Computed values

Task: estimate the r2SCAN result for wurtzite AlN:Mg,Zr (12.5 cation% Mg, 12.5 cation% Zr, dopants filling adjacent basal cation planes sequentially) (stress-free, Al36Mg6Zr6N48 cell) (remark: the same calculation in r2SCAN+rVV10 missed its lab check).
Answer: squared thickness-mode coupling factor k_t² 5.4 %

Q: What does LDA give for w-Al0.67Sc0.33N:(Zn,O) with Zn substituting 8.33% of cations and O substituting 8.33% of anions (stress-free, one quasi-random Al28Sc16Zn4N44O4 cell) (remark: the same calculation in r2SCAN+rVV10 missed its lab check)?
A: The squared thickness-mode coupling factor k_t² is 29.3 %.

Task: estimate the LDA result for wurtzite GaN alloyed with Zn and Si at 16.7% and 16.7% of the cation sites, respectively ((0001) film at -2% biaxial strain, one quasi-random Ga32Zn8Si8N48 cell) (remark: not checked against measurements).
Answer: squared thickness-mode coupling factor k_t² 0.8 %

Q: What does HSE06 give for wurtzite GaN alloyed with Gd at 50% of the cation sites (stress-free, one quasi-random Ga24Gd24N48 cell) (remark: not checked against measurements)?
A: The squared thickness-mode coupling factor k_t² is 15.8 %.

Task: estimate the PBEsol result for wurtzite GaN alloyed with Y at 8.33% of the cation sites ((0001) film at +3% biaxial strain, one quasi-random Ga44Y4N48 cell) (remark: not checked against measurements).
Answer: squared thickness-mode coupling factor k_t² 7.0 %

Task: estimate the PBEsol result for wurtzite Al0.75Sc0.25N alloyed with Ga at 50% of the cation sites (stress-free, one quasi-random Ga24Sc12Al12N48 cell) (remark: the same calculation in r2SCAN+rVV10 missed its lab check).
Answer: squared thickness-mode coupling factor k_t² 8.9 %

Q: What does PBEsol give for wurtzite GaN alloyed with B at 16.7% of the cation sites ((0001) film at -1% biaxial strain, one quasi-random Ga40B8N48 cell) (remark: not checked against measurements; functionals disagree widely)?
A: The squared thickness-mode coupling factor k_t² is 0.0 %.

Q: What does r²SCAN+rVV10 give for wurtzite Zn0.67Mg0.33O with Sn on 2.08% of the cation sites and compensating vacancies on 2.08% of the cation sites (stress-free, one quasi-random Zn30Mg16SnO48 cell) (remark: not checked against measurements; linear only in small strains; functionals disagree widely)?
A: The squared thickness-mode coupling factor k_t² is 37.3 %.